DFT results

## amorphous SiO2 with 4.1 OH per nm², reaction [C2F3O2]* + MoO2Cl2 → Cl* + [C2F3O2]MoO2Cl at a full inhibitor layer of CF3COOH (bound by CF3COOH + OH* → C2O2F3* + H2O; 3.4 per nm²), 1.45 nm² cell, gas at 10 Pa
transition-state theory on ωB97M-V//r2SCAN+rVV10 results
remark: not checked against measurements; one patch of a glass that a learned potential made; the slab has a lower form; with estimated vibrations
log10 of the surface reaction rate constant relative to the adsorbed state, k in s⁻¹, T = 400 °C: -1.0